Calculated properties

## Sr2BiI [P4/mmm]
PBEsol results
remark: without LO-TO splitting
maximum zone-center phonon frequency (no LO-TO splitting): 129 cm-1

## Ti3Ta3Si4 [Amm2]
MS1 results
average volume per atom: 15.3 A^3/atom

## KScHfTiO6 [F-43m]
HSE06 results
remark: doubtful: it includes the strain energy of another functional's geometry
heat of formation: -2.81 eV/atom

## ordered Zr2In0.5Ga0.5 [C2/m]
BLYP results
remark: doubtful: the average over energy may be far from the value at the Fermi level itself, and can even change the other way
density of electronic states g(E) within roughly 0.2 eV on either side of the Fermi level: 0.769 states/eV per atom

## C20F14N4 [P-1], at 3 GPa
r²SCAN+D3(BJ) results
average volume per atom: 10.5 A^3/atom

## YGaF6 [Fm-3m]
HSE06 results
theoretical minimum direct band gap: 8.965 eV
Hill-averaged shear modulus G_H: 40.15 GPa
modulus of elasticity (Hill average): 105.6 GPa
elastic stiffness c11: 237.7 GPa
elastic stiffness c12: 23.67 GPa
elastic stiffness c44: 17.86 GPa

## La2Rh [R-3m]
vdW-DF-C09 results
remark: doubtful: it includes the strain energy of another functional's geometry
heat of formation: -0.46 eV/atom

## CaCr2S4 [P2/m], spins parallel
GW (G0W0@r²SCAN) results
remark: doubtful
theoretical E_g: 1.82 eV

## TiPt2S6 [R-3], at 1.5 GPa
B3PW91 results
theoretical minimum direct band gap: 2.078 eV

## Co2MgSi [Fm-3m]
LDA results
density of electronic states g(E) within roughly 0.2 eV on either side of the Fermi level: 0.509 states/eV per atom
average band velocity magnitude at E_F: 2.879 10⁵ m/s
Hill-averaged shear modulus G_H: 102.7 GPa
modulus of elasticity (Hill average): 262.6 GPa
elastic stiffness c11: 307.9 GPa
elastic stiffness c12: 142.9 GPa

## CaZnSb2 [I4/mmm]
PBEsol results
incompressibility: 45 GPa

## Mo6AlSi [P4/mmm]
PBEsol results
heat of formation: 0.04 eV/atom

## In2Pb3S3Te3 [R3m]
rVV10 results
average volume per atom: 30.2 A^3/atom

## La2NiSb [Pnma]
PBEsol results
incompressibility: 61 GPa

## D019 Fe3Ga [P63/mmc], spins up-up-down
r2SCAN results
magnetization M: 0.53 μB/atom

## Sc4CoAg3 [P4/mmm], +2.4% uniaxial strain along [001]
LDA+SOC results
density of electronic states g(E) within roughly 0.2 eV on either side of the Fermi level: 0.949 states/eV per atom
largest local magnetic moment (spin contribution): 0.001 μB

## VGa2 [P6_222]
PBEsol+DMFT results
largest persistent d-electron local moment in the paramagnet: 0.860 μB
largest instantaneous d-electron local moment: 2.148 μB
mass enhancement m*/m: 1.687

## CoCuO4 [I41md], at 16 GPa
PBEsol results
average volume per atom: 8.4 A^3/atom

## SrVF6 [R-3m]
HSE06 results
largest local magnetic moment (spin contribution): 0.955 μB

## HfWSi2C4 [P3m1], P3m1 order with 30% unlike pairs
LAK results
remark: doubtful: it includes the strain energy of another functional's geometry
heat of formation: 0.10 eV/atom

## Cd2GeO4 (cadmium orthogermanate) [I-42d]
r2SCAN results
remark: without LO-TO splitting
maximum zone-center phonon frequency (no LO-TO splitting): 744 cm-1

## Nb4W2CoNi [R-3m], +1% biaxial strain in the (0001) plane
optPBE-vdW results
magnetization M: 0.11 μB/atom

## Pb5S2Se2Te [C2/m]
HSE06 results
theoretical E_g: 0.86 eV

## Sb2TeO6 [Aea2]
HSE06 results
theoretical minimum direct band gap: 1.594 eV
median photon energy of the optical transitions: 7.535 eV